Simulation summary

compound; system; theory; remark; mean effective coordination number of Si; mean bond length of Si [Å]; mean Bader charge of Si [e]; mean change in the bond vectors far from the dopants [Å]
unsupported 6-cation-layer (001) slab cleaved from ferroelectric o-HfO2 (Pca21); polar axis c, 1×2 cell, with 2 × (OH⁻ added on the positive face and H⁺ added on the negative face), doped with 1 Si for Hf per 52 Å² cell, dopants in the middle layers; r²SCAN+rVV10; not checked against measurements; 4.0; 1.670; 3.20; 0.07